* CH3I adsorbed on Al-terminated NiAl(100): rev-vdW-DF2 minimum adsorbate–surface I–Al distance 2.75 angstrom, C-H bond length of the adsorbed species 1.09 angstrom, C-I bond length of the adsorbed species 2.25 angstrom